Simulation summary

1. CsRbO in R3m: r2SCAN+rVV10 net magnetization 0.00 μB per atom
2. NaSbO2 in C2/c: r2SCAN+rVV10 net magnetization 0.00 μB per atom
3. GaSe5SCl3 in Cm: rev-vdW-DF2 net magnetization 0.00 μB per atom
4. InNa5S4 in P21/m: r2SCAN+rVV10 net magnetization 0.00 μB per atom
5. CoMgH3 in Pm-3m: DFT (r2SCAN) net magnetization 0.00 μB per atom
6. La3SbO4Cl4 in P4mm: r2SCAN+D3 net magnetization 0.00 μB per atom
7. Na14Cd2O9 in P-3: DFT (r2SCAN) net magnetization 0.00 μB per atom
8. LuBF6 in I-4: DFT (r2SCAN) net magnetization 0.00 μB per atom
9. InPtRh in Pnma: DFT (PBE) net magnetization 0.00 μB per atom
10. TiLaAsH in P4/nmm: DFT (r2SCAN) net magnetization 0.00 μB per atom
11. LiKGeF6 in P-31c: HSEsol net magnetization 0.00 μB per atom
12. ZnNi2W in Fm-3m: DFT (r2SCAN) net magnetization 0.00 μB per atom